Calculated properties

We ran HSE06 hybrid DFT on Sc2S3 (space group Fddd) (+0.8% uniaxial strain along [001]) (remark: doubtful) and found that its effective mass of electrons is 0.46 m_e.
We ran PET-OMAD-S (machine-learned potential) on the Mo-Ag compound Mo3Ag (space group Pm-3n, #223) and found that its bulk modulus K is 238 GPa.
When GaBiS4 (space group Cmmm) is calculated with r2SCAN meta-GGA, the density of states N(E) averaged over approximately EF ± 0.2 eV is 0.595 states/eV per atom.
We ran TM on C20H28O4 (space group P-1, #2) and found that its effective mass of electrons is 1.13 m_e.
We ran r2SCAN meta-GGA on manganese cobalt aluminum germanide (Mn2Co4AlGe) (space group P4/mmm, #123) (+1.5% strain applied along the [001] axis) and found that its density of states N(E) averaged over approximately EF ± 0.2 eV is 0.450 states/eV per atom, its near-EF spin polarization is 58.26 %, its largest local magnetic moment (spin contribution) is 3.112 Bohr magnetons, its strain-induced change in total energy is 1.484 meV per atom and its applied uniaxial stress (σ > 0 for tension) is 2.799 GPa.
When SrTaO3 (space group I4/mcm) (+1.5% uniaxial strain along [110]) is calculated with r2SCAN meta-GGA, the unit-cell parameter a is 5.737 angstrom, the c-axis lattice parameter is 8.058 angstrom, the mass density is 7.928 g/cm3, the mean nearest-neighbour (NN) spacing is 2.175 angstrom, the min. O–1NN distance is 2.014 angstrom and the longest O–X distance (X = first-shell neighbor) is 2.047 angstrom.
When La3TiO4Cl5 (space group Pnma, #62) ((100) biaxial strain, ε = -3%) is calculated with r2SCAN+D3(BJ), the mean atomic volume is 18.7 Å^3/atom.
When rocksalt LuBi (-1% strain applied along the [001] axis) is calculated with rev-vdW-DF2 (remark: doubtful: the pseudopotential, basis or grid may have caused an error), the lowest q = 0 optical phonon frequency ν_opt (minus sign if imaginary) is 115.8 cm^-1.
When RhSn2 (space group Pnma) (+5.4% shear strain between [001] and [100]) is calculated with DFT (PBEsol), the density of states N(E) averaged over approximately EF ± 0.4 eV is 0.474 states/eV per atom, the strain-induced change in total energy is 7.842 meV per atom and the τ_shear is 2.287 GPa.
We ran HSE06 hybrid DFT on Mg3HfSe2Br6 (space group P2_1/c, #14) and found that its calculated direct band gap is 2.846 eV.
We ran WC on scandium ruthenium carbide (ScRuC2) (space group P4/nmm, #129) (in the unit cell of ScFeC2) and found that its density of states N(E) averaged over approximately EF ± 0.2 eV is 0.466 states/eV per atom.
We ran r2SCAN meta-GGA on Zr4P3O (space group Cmmm, #65) (under +1.2% shear between [001] and [010]) and found that its calculated band gap Eg is 0.00 eV.
When C3H9ClSi (space group P21/m) (at 2 GPa) is calculated with r2SCAN+D3(BJ), the hole effective mass (harmonic mean over directions) is 1.580 m_e.
When MnFe2Si (space group Fm-3m) (+3% biaxial strain in the (001) plane) is calculated with r2SCAN meta-GGA (remark: doubtful: the run may have ended in a false, metastable or unconverged electronic or spin state), the density of states N(E) averaged over approximately EF ± 0.2 eV is 0.974 states/eV per atom, the Fermi-surface average of vF is 2.493 10⁵ m/s, the near-EF spin polarization is -20.96 %, the largest local magnetic moment (spin contribution) is 2.275 Bohr magnetons and the ⟨σ∥⟩ (tension positive) is -0.493 GPa.
We ran r2SCAN meta-GGA on the Nb-Fe-Ni compound Nb2Fe3Ni (space group R-3m, #166) (moments aligned ↑↑↓) and found that its density of states N(E) averaged over approximately EF ± 0.2 eV is 1.163 states/eV per atom, its near-EF spin polarization is 10.04 % and its largest local magnetic moment (spin contribution) is 2.246 Bohr magnetons.
When cobalt tungsten silicide (Co2WSi3) (space group P-4m2, #115) is calculated with r2SCAN meta-GGA, the G_Hill is 114.5 GPa, the aggregate Young's modulus Y (VRH) is 292.2 GPa, the elastic constant C11 is 396.4 GPa, the elastic constant C12 is 104.5 GPa and the elastic constant C13 is 145.4 GPa.
When BaSrLaRuO6 (space group F-43m) is calculated with r2SCAN+rVV10 (remark: not the ground state; doubtful), the hole effective mass (harmonic mean over directions) is 1.911 m_e.
We ran DFT (PBEsol) on the Nb-W compound Nb5W2 (space group R-3m, #166) (in the unit cell of V5W2) and found that its density of states N(E) averaged over approximately EF ± 0.2 eV is 0.645 states/eV per atom, its G_Hill is 133.5 GPa, its aggregate Young's modulus Y (VRH) is 365.2 GPa, its elastic constant C11 is 623.8 GPa, its elastic constant C12 is 377.1 GPa and its elastic constant C13 is 373.6 GPa.
We ran r2SCAN0+SOC on NaLi3ZrSe2S2 (space group Cmm2, #35) and found that its calculated direct band gap is 4.998 eV and its median of the energy distribution of optical transitions is 7.836 eV.
When RbKHgSb (space group P-6m2) is calculated with DFT (PBEsol), the density of states N(E) averaged over approximately EF ± 0.2 eV is 0.616 states/eV per atom.
We ran PET-OMat-S (machine-learned potential) on Fe5GaAl2 (space group P42/mmc) and found that its formation energy per atom is -0.18 eV per atom.
When Ru2AlB2 (space group Cmmm) is calculated with DFT (PBEsol), the mean atomic volume is 10.4 Å^3/atom.
We ran HSE06 hybrid DFT on CsSrP (space group P4/nmm) (on the lattice of CsCaP) and found that its elastic constant C33 is 48.54 GPa, its elastic constant C44 is 6.70 GPa, its ν (Hill average) is 0.331, its vL (polycrystal) is 3.391 km/s, its vt (polycrystal) is 1.705 km/s and its Debye temperature from elastic wave velocities is 174.0 K.
When thallium nickel aluminum fluoride (TlNiAlF6) (space group P312, #149) ((0001) biaxial strain, ε = +1.2%) is calculated with PBEsol+U, the hole effective mass (harmonic mean over directions) is 1.300 m_e, the largest local magnetic moment (spin contribution) is 1.784 Bohr magnetons, the strain-induced change in total energy is 1.576 meV per atom and the ⟨σ∥⟩ (tension positive) is 1.282 GPa.
When Cu2CoI4 (space group Fmm2) is calculated with MACE-MPA-0 (machine-learned potential), the mean atomic volume is 31.8 Å^3/atom.
We ran PET-OMat-S (machine-learned potential) on Y4As3Bi (space group Cmmm) and found that its bulk modulus K is 68 GPa.
We ran HSE06 hybrid DFT on CoPTe (space group P2_13, #198) and found that its mean atomic volume is 16.3 Å^3/atom.
When the Zr-W compound Zr3W2 (space group I4/mmm, #139) is calculated with LDA (VWN), the density of states N(E) averaged over approximately EF ± 0.2 eV is 1.502 states/eV per atom.
When titanium tungsten nickel silicide (TiW2NiSi4) (space group Pm, #6) (+2.4% [010] uniaxial strain, lateral dimensions fixed) is calculated with PET-OMat-S (machine-learned potential) (remark: doubtful: it relaxed to a cell whose proportions differ from the given one's by over 8%), the strain-induced change in total energy is 6.117 meV per atom and the applied uniaxial stress (σ > 0 for tension) is 5.669 GPa.
We ran DFT (PBEsol) on silver thallium oxide (AgTlO2) (space group R-3m, #166) and found that its mean atomic volume is 16.1 Å^3/atom.
When MgAu2GeSe4 (space group I-42m, #121) is calculated with HSE06 hybrid DFT, the calculated band gap Eg is 0.16 eV.
We ran MACE-MPA-0+D3(BJ) (machine-learned potential) on Ba6HfSn3O14 (space group Amm2) and found that its formation energy per atom is -2.78 eV per atom.